{"compound": "interstitial C near the interface of Al2O3 on 4H-SiC(0001)", "system": "1.7 Å into the amorphous Al2O3 from interface 2, the C face, (000-1), of 4H-SiC against Al2O3, bonded to 1 Al + 2 O at charge 0, bonded to 2 Al + 1 O at charge -4", "method": "DFT-HSE06", "remark": "one site in one model; includes a wider rearrangement of the stack; its rebonding leaves an atom further out short of a bond; involves a charge that breaks a bond of the interface's own; the defect moves or rebonds away from this site; not converged with the cell's size; this method missed its lab check", "thermodynamic charge-state transition energy (0/-1) measured from the valence band top of 4H-SiC [eV]": 1.11, "ε(0/-1) relative to the conduction band minimum of 4H-SiC, measured downward [eV]": 2.02, "(0/-1) charge transition level above the VBM of amorphous Al2O3 [eV]": 3.41, "(0/-1) charge transition level below the CBM of amorphous Al2O3 [eV]": 2.03, "thermodynamic charge-state transition energy (-1/-2) measured from the valence band top of 4H-SiC [eV]": 1.13, "ε(-1/-2) relative to the conduction band minimum of 4H-SiC, measured downward [eV]": 2.01}
{"compound": "bilayer of a-Al2O3 on top of a-InGaZn4O7", "system": "O atom (bonded to 3 Zn at 1.88 to 2.00 Å and 1 Sn at 2.24 Å; bonded to the added Sn; 6.1 Å into the amorphous InGaZn4O7 from the other interface) at Sn on Zn's site with added H (charge +1; 6.2 Å into the amorphous InGaZn4O7 from the interface) in a stack", "method": "HSE06 ΔSCF", "remark": "atoms' shifts narrowly missed their lab check; one small model of the interface; includes a wider rearrangement of the stack", "O 1s binding energy shift relative to the average inside the defect-free amorphous InGaZn4O7 [eV]": 0.63}
{"compound": "SiH3SiHSiH3 on PF3-covered, Si-terminated Mo3Si(110) (PF3 coverage 3.7 nm⁻²)", "system": "1.35 nm² of surface per periodic cell", "method": "rev-vdW-DF2", "remark": "the layer rearranges into a higher form than its reference, and a lower one may exist", "minimum Si(ads)-Si(surf) bond distance [Å]": 2.33, "smallest bond length between Si of the adsorbate and Mo of the surface [Å]": 2.76, "smallest bond length between H of the adsorbate and Mo of the surface [Å]": 1.88, "maximum Si-H bond length within the adsorbate [Å]": 1.62, "maximum Si–Si bond distance in the adsorbate [Å]": 2.35}
{"compound": "rutile GeO2 (P42/mnm) with Nb/(Nb+Ge) = 2.08% (7.5×10²⁰ cm⁻³)", "system": "periodic charge-neutral doping, pristine r2SCAN lattice constants, SOC not included", "method": "TASK on r2SCAN geometries", "remark": "not checked against measurements", "mean energy of the minority-spin Nb d level in the conduction band relative to the VBM [eV]": 5.15, "lower edge of the minority-spin Nb d resonance in the conduction band relative to the valence band maximum [eV]": 4.85, "top of the minority-spin Nb d level in the conduction band above the valence band edge [eV]": 5.44, "occupancy of the minority-spin Nb d level in the conduction band [%]": 0.0, "fraction of the minority-spin Nb d conduction-band state localized on Nb [%]": 66}